{"compound": "rhombohedral NiRhF6", "space_group": "R-3", "system": "+1.2% biaxial strain in the (0001) plane", "method": "HSE06", "maximum atom-resolved spin moment [μB]": 1.790}
{"compound": "rock-salt AlP", "space_group": "Fm-3m", "method": "HSE06", "atomic volume [Å³ per atom]": 15.9}
{"compound": "orthorhombic ordered Ga0.5Al0.5BN2", "space_group": "Amm2", "method": "GGA-PBEsol", "softest optical mode frequency at q = 0 (negative if unstable) [cm⁻¹]": 196.7, "orientationally averaged electronic relative permittivity εr,∞": 5.159, "isotropic average of the lattice thermal conductivity tensor at 300 K [W m-1 K-1]": 76.45, "lattice thermal conductivity (κxx + κyy + κzz)/3 at 300 K with one isotope per element [W m-1 K-1]": 81.26, "orientationally averaged refractive index in the long-wavelength limit": 2.271}
{"compound": "ceria (CeO2)", "method": "PET-OMat-S (machine-learned potential)", "isotropic average of the lattice thermal conductivity tensor at 300 K [W m-1 K-1]": 11.64, "lattice thermal conductivity (κxx + κyy + κzz)/3 at 300 K with one isotope per element [W m-1 K-1]": 11.65, "experiment": "thermal conductivity = 12 W/(m K) (ceramic, 300 K)"}
{"compound": "HfSi3CGe3", "space_group": "R3m", "method": "GFN1-xTB (tight binding)", "C33 [GPa]": 142.4, "C44 [GPa]": 23.13, "polycrystalline Poisson's ratio ν (Hill average)": 0.326, "polycrystalline longitudinal elastic wave velocity vl [km/s]": 5.059, "polycrystalline shear wave velocity [km/s]": 2.571, "θD from the mean sound velocity [K]": 310.7}
{"compound": "monoclinic Ca3Sn2PbTe6", "space_group": "C2/m", "method": "HSE06", "shortest Te–neighbor distance in the first coordination shell [Å]": 3.157, "first-shell Te bond distance (max.) [Å]": 3.249}
{"compound": "tetragonal PtAuAl4", "space_group": "P4/mmm", "method": "LAK", "atomic volume [Å³ per atom]": 17.9}
{"compound": "trigonal ordered Sr0.5Ca0.5LiP", "space_group": "P-3m1", "method": "GGA-PBEsol", "E_form [eV atom⁻¹]": -1.02}
{"compound": "tetragonal Zr5TaSi4", "space_group": "P4/m", "method": "vdW-DF3-opt1", "E_form [eV atom⁻¹]": -0.87}
{"compound": "trigonal CsPbO6I", "space_group": "P312", "method": "PBEsol+D3", "atomic volume [Å³ per atom]": 19.2}
{"compound": "trigonal SrMg2As2", "space_group": "P-3m1", "method": "B3LYP", "computed direct gap Eg,dir [eV]": 2.921}
{"compound": "monoclinic Cd3Al3Sb3SO2", "space_group": "Cm", "method": "r2SCAN+D3(BJ)", "E_form [eV atom⁻¹]": -0.74}
{"compound": "tetragonal MgAgSn2", "space_group": "P4/mmm", "method": "rMS-RPBEl", "atomic volume [Å³ per atom]": 22.5}
{"compound": "hexagonal KYS2", "space_group": "P63/mmc", "system": "on the lattice of RbYS2", "method": "TASK", "computed direct gap Eg,dir [eV]": 4.459}
{"compound": "rhombohedral ordered AlP0.25As0.5Sb0.25", "space_group": "R3m", "system": "+1% uniaxial strain along [0001]", "method": "GFN1-xTB (tight binding)", "strain energy [meV atom⁻¹]": 0.695, "uniaxial stress (tension positive) [GPa]": 1.016}
{"compound": "YMn2O6", "space_group": "P-31m", "method": "BEEF-vdW", "computed band-gap energy [eV]": 0.00}